formula & symmetry & functional & remark & highest zone-center phonon [cm-1] \\
\hline
rhombohedral PdAu8Zn6 & R-3, rhombohedral & SevenNet-0 (machine-learned potential) & without LO-TO splitting & 177 \\
Sc2RuNi & Fm-3m & PBEsol & without LO-TO splitting & 272 \\
RhCo8 & I4/mmm & r2SCAN & without LO-TO splitting & 275 \\
hexagonal La3IrNi2Zn3 & P-62m, hexagonal & SevenNet-0 (machine-learned potential) & without LO-TO splitting & 155 \\
YTiF6 & Fm-3m & PBEsol & without LO-TO splitting & 610 \\
rhombohedral VCo2Si3 & R3m, rhombohedral & PBEsol & without LO-TO splitting & 378 \\
orthorhombic Ca2ZrO4 & Pbam, orthorhombic & PBEsol & without LO-TO splitting & 640 \\
hexagonal MoPt3Ni3 & P6_3/m, hexagonal & SevenNet-l3i5 (machine-learned potential) & without LO-TO splitting & 221 \\
rhombohedral BeZn3S2Se2 & R3m, rhombohedral & PBEsol & without LO-TO splitting & 582 \\
orthorhombic MoRu2Ni & Imm2, orthorhombic & PBEsol & without LO-TO splitting & 254 \\
monoclinic Nb5V & C2/m, monoclinic & PET-MAD-S 1.6 (machine-learned potential) & without LO-TO splitting & 190 \\
orthorhombic La2RhSn4 & Amm2, orthorhombic & PET-MAD-S 1.6 (machine-learned potential) & without LO-TO splitting & 214 \\
monoclinic Al2Si2O7 & P2_1/c, monoclinic & rigid-ion Morse (force field) & without LO-TO splitting & 1087 \\
CaCu2Al & R-3m & PET-OMat-S (machine-learned potential) & without LO-TO splitting & 329 \\
tetragonal MnCu3Al4 & P4/mmm, tetragonal & PBEsol & without LO-TO splitting & 342 \\
Cd4ZnTe5 & I-4 & PET-OMAD-S (machine-learned potential) & without LO-TO splitting & 174 \\